hexagonal InGaO3 (P63/mmc), V substituting for Ga, 1 in 6
functional: r2SCAN+D3(BJ)-ATM
net magnetic moment of the simulation cell (spin only): 1.972 μ_B
largest local magnetic moment (spin contribution): 1.556 μ_B

tetragonal TaMoN (P4/nmm, tetragonal), substitutional vanadium on the Ta site, 1 in 8
functional: HISS
density of states within about 0.4 eV of the Fermi energy: 0.219 states/eV per atom

orthorhombic W2Pt3Pd (Pmm2, orthorhombic), neutral point defect O_i, 36-atom cell, from the pure elements
functional: HSE
remark: doubtful: it includes the strain energy of another functional's geometry
energy of formation: 1.28 eV

monoclinic WTiO4 (P21, monoclinic), (0 0 1)-oriented surface, 5.1 Å film
functional: HSE
calculated band gap E_g: 1.33 eV

tetragonal ThIrSi3 (I4mm, tetragonal), under -2% of biaxial strain in the (001) plane (on the ordered crystal's own axes)
functional: r²SCAN
density of states within about 0.4 eV of the Fermi energy: 0.351 states/eV per atom

CaSnO3 (R-3)
functional: HSE06+BSE
refractive index at 589 nm including excitonic effects: 2.011

trigonal Li2WF6 (P-31m, trigonal), neutral point defect H_i, 27-atom cell
functional: r²SCAN
remark: doubtful: the average over energy may be far from the value at the Fermi level itself, and can even change the other way
density of states within about 0.4 eV of the Fermi energy: 0.823 states/eV per atom

tetragonal Ti3Ag (P4/nmm, tetragonal), point defect Cd_Ag, 1 in 8
functional: HSE
ΔE_sub: -0.23 eV

rhombohedral Ge3Si (R3m, rhombohedral), neutral point defect V_Ge (site 3 of 6), 72-atom cell, Ge-rich
functional: r²SCAN
remark: doubtful
energy of formation: 2.93 eV

BaMnN3, (100) film, about 8 Å thick (on the ordered crystal's own axes), with Re for the outermost Mn
functional: GGA-PBEsol
density of states within about 0.2 eV of the Fermi energy: 0.393 states/eV per atom

tetragonal Hf3FePt12 (P4/mmm, tetragonal)
functional: GGA-PBEsol
density of states within about 0.4 eV of the Fermi energy: 0.504 states/eV per atom
spin polarization near the Fermi level: -29.24 %
largest local magnetic moment (spin contribution): 3.472 μ_B

triclinic In7PAs4Sb2 (P1, triclinic), neutral point defect As_i, 28-atom cell
functional: mBEEF
calculated HOMO-LUMO energy gap ΔE_HL: 0.000 eV

triclinic In6AlP6As (P1, triclinic), point defect Si_P (site 4 of 6), 1 in 12
functional: HSE
ΔE_sub: 2.37 eV

monoclinic MgPb3S3Se (Cm, monoclinic), (0 1 0)-oriented surface, 4.1 Å film
functional: r2SCAN+rVV10
E_surf: 0.35 J/m²

triclinic Cs2Tl2Te2Se (P-1, triclinic)
functional: PET-OMAD-S (machine-learned potential)
V/N: 42.5 A^3/atom

monoclinic LuO2 (C2/m, monoclinic), point defect Sc_Lu, 1 in 8
functional: r²SCAN
a-axis lattice constant: 6.733 angstrom
b-axis lattice constant: 3.553 angstrom
c: 6.004 angstrom
average bond length at the dopant site (7 nearest neighbors): 2.211 angstrom
lattice volume change on a per-atom basis: -1.603 %